First-principles data

1. CdO₄Ra₃ (R3̄c): r2SCAN meta-GGA E_f -2.2 eV/atom
2. sodium metaphosphate (NaPO₃) (P2₁/c): r2SCAN meta-GGA E_f -2.4 eV/atom [measured: (NaPO3)3 (Pnma): formation enthalpy = -878.6 kcal/mol (298 K)]
3. W2O5 (P2/m): r²SCAN+U E_f -2.1 eV/atom [measured: W2O5 (phase not stated): formation enthalpy = -337.9 kcal/mol, or -2.093 eV/atom (298 K)]
4. Cl₂DyI (Cmcm): r²SCAN+rVV10 E_f -2.3 eV/atom
5. BaRe₂O₈·H₂O (P1̄): r²SCANh E_f -1.9 eV/atom
6. AlTeY₂ (Cmcm): r2SCAN meta-GGA E_f -1.1 eV/atom
7. BaMgO₆SrW (F4̄3m): r2SCAN meta-GGA E_f -3.0 eV/atom
8. In₃Mg₂Pd₃ (R3̄m): r2SCAN meta-GGA E_f -0.6 eV/atom
9. Ca₂H₆Ru (Fm3̄m): r2SCAN meta-GGA E_f -0.7 eV/atom
10. Ni4V2O9 (P-3c1): r²SCAN+U E_f -1.7 eV/atom
11. PtAlO4 (I41md): PBE0 E_f -1.5 eV/atom
12. As₄Ga₃HgInS (R3m): r²SCAN+rVV10 E_f -0.4 eV/atom
13. Gd₂Ni₂Pb (Cmmm): r2SCAN meta-GGA E_f -0.5 eV/atom
14. calcium monoaluminate (CaAl₂O₄) (P2₁/c): HSE06 hybrid DFT E_f -3.2 eV/atom [measured: formation enthalpy = -2321.3 kJ/mol, or -3.4369 eV/atom (298 K)]
15. Na₂Se₃Zr (C2/m): r2SCAN meta-GGA E_f -1.5 eV/atom
16. K₂S₂Se (Cmc2₁): r²SCAN+rVV10 E_f -1.0 eV/atom